Simulation summary

PBEsol gives the (010) face of Ba3Cu2Pd2 (space group C2/m) (slab thickness = 8.7 Å) an electron work function of 2.5 eV.

HSE06 gives the (110) face of CuInSn (space group F-43m) (slab thickness = 4.5 Å) (remark: doubtful) an electron work function of 4.2 eV.

HSE12s predicts that a film with its surfaces parallel to the (010) planes of Ag2FeLa5 (film thickness ~12 Å, plane indexed on the ordered lattice, Y replacing the outermost La atoms) has an electron work function of 3.1 eV.

PBEsol predicts that the (10-10) face of Cu4Hf3Si2 (space group P-62m) (slab thickness = 10.8 Å) has an electron work function of 3.6 eV.

PBEsol predicts that a film with its surfaces parallel to the (100) planes of BaCa4Sr8 (film thickness ~7 Å, plane indexed on the ordered lattice, Eu replacing the outermost Ca atoms) has an electron work function of 2.6 eV.

PBEsol predicts that the (110) face of Co2IrW (space group Cmcm) (slab thickness = 9.1 Å) has an electron work function of 5.1 eV.

HSE06 gives the (10-10) face of Ca2Ge3Pd6 (space group P-62m) (slab thickness = 12.6 Å) an electron work function of 3.6 eV.

HSE06 gives the (100) face of In2Sn5 (space group Immm) (slab thickness = 5.0 Å) an electron work function of 4.1 eV.

mBEEF predicts that a film with its surfaces parallel to the (0001) planes of Nb4W3 (t_film ≈ 13 Å, surface ∥ parent {111}_cubic, outermost W → Cr) has an electron work function of 4.2 eV.

r2SCAN+D3(BJ)-ATM+SOC gives the (10-10) face of RuV2 (space group P-3m1) (slab thickness = 10.9 Å) an electron work function of 4.2 eV.

HSE12 gives the (10-10) surface of Ca3Pd2Ga3Ge (space group P-62m) (18.8 Å film) an electron work function of 2.8 eV.

MS-B86bl predicts that the (10-10) face of AuPdSb2 (space group P-3m1) (slab thickness = 14.7 Å) has an electron work function of 4.5 eV.

LDA predicts that the (010) face of Al3CoCu2Sc2Zr (space group Amm2) (slab thickness = 17.0 Å) has an electron work function of 3.5 eV.

r²SCAN predicts that the (010) face of Ag2F8GaNi (space group Cmmm) (slab thickness = 7.4 Å) has an electron work function of 7.5 eV.

PBEsol predicts that the (100) face of InLa4Te3 (space group I4/mmm) (slab thickness = 9.6 Å) has an electron work function of 3.2 eV.

LDA gives the (100) face of Ag3Cu (space group P4/nmm) (slab thickness = 8.5 Å) an electron work function of 4.4 eV.